DFT results

Q: What does r2SCAN give for FeCoGe4 (I422)?
A: The G is 65 GPa and the modulus of elasticity in tension is 165 GPa.

Task: estimate the PBEsol result for Ni4Nb2O9 (Pbcn).
Answer: G 66 GPa and modulus of elasticity in tension 178 GPa

Task: estimate the r2SCAN result for B3 Mn1 Ta1 (Cmcm, No. 63).
Answer: G 219 GPa and modulus of elasticity in tension 515 GPa

Q: What does r2SCAN give for DyCuIn (P-62m)?
A: The G is 45 GPa and the modulus of elasticity in tension is 115 GPa.

Q: What does r2SCAN give for O27 Sc1 Sr26 (Fm-3m, No. 225)?
A: The G is 60 GPa and the modulus of elasticity in tension is 149 GPa.

Task: estimate the r2SCAN result for Hg1 Ni1 Zr1 (Cmcm, No. 63).
Answer: G 45 GPa and modulus of elasticity in tension 120 GPa

Task: estimate the r²SCAN+U result for monoclinic CuMnO2.
Answer: G 44 GPa and modulus of elasticity in tension 117 GPa

Task: estimate the r²SCAN+rVV10 result for N8 Zr7 (P-1, No. 2).
Answer: G 156 GPa and modulus of elasticity in tension 384 GPa

Q: What does r²SCAN+D4 give for PrIrI (P-3m1)?
A: The G is 16 GPa and the modulus of elasticity in tension is 42 GPa.

Q: What does r2SCAN give for Ba3 Ga2 O6 (I4/mmm, No. 139)?
A: The G is 49 GPa and the modulus of elasticity in tension is 128 GPa.

Q: What does r2SCAN give for Mo4 Nb5 Ta2 (C2/m, No. 12)?
A: The G is 59 GPa and the modulus of elasticity in tension is 162 GPa.

Task: estimate the r²SCAN+rVV10 result for Lu5 Ni1 Pb3 (P63/mcm, No. 193).
Answer: G 41 GPa and modulus of elasticity in tension 104 GPa

Q: What does r2SCAN give for ZrMnP (Pnma)?
A: The G is 112 GPa and the modulus of elasticity in tension is 271 GPa.

Q: What does LDA give for Nb3 Te2 (I4/mmm, No. 139)?
A: The G is 32 GPa and the modulus of elasticity in tension is 82 GPa.

Task: estimate the r2SCAN result for B1 La1 Ni3 (Imma, No. 74).
Answer: G 51 GPa and modulus of elasticity in tension 135 GPa

Q: What does r²SCAN+D4 give for delta-Sb2Te?
A: The G is 22 GPa and the modulus of elasticity in tension is 54 GPa.

Task: estimate the r2SCAN result for HfMoNi6 (Pmm2).
Answer: G 80 GPa and modulus of elasticity in tension 214 GPa

Q: What does r2SCAN give for Ir1 Ta8 (I4/mmm, No. 139)?
A: The G is 67 GPa and the modulus of elasticity in tension is 183 GPa.

Task: estimate the r2SCAN result for Ba1 Mo3 O10 (P21/c, No. 14).
Answer: G 31 GPa and modulus of elasticity in tension 77 GPa

Q: What does r2SCAN give for boron subarsenide (B6As)?
A: The G is 184 GPa and the modulus of elasticity in tension is 418 GPa.

Task: estimate the r2SCAN result for Sc3 Si4 Tb2 (P21/c, No. 14).
Answer: G 62 GPa and modulus of elasticity in tension 152 GPa

Q: What does PBEsol give for B2 Hf3 Ir5 (P4/mbm, No. 127)?
A: The G is 134 GPa and the modulus of elasticity in tension is 345 GPa.

Q: What does r2SCAN give for Mn3 Ni12 Ta1 (Im-3m, No. 229)?
A: The G is 100 GPa and the modulus of elasticity in tension is 257 GPa.

Q: What does r²SCAN+rVV10 give for half-Heusler TiPtGe (F-43m, No. 216)?
A: The G is 68 GPa and the modulus of elasticity in tension is 181 GPa.